Calculated properties

When a 2D form of Ga3Te2Se is calculated with RPBE (remark: doubtful), the ionisation energy is 5.15 eV.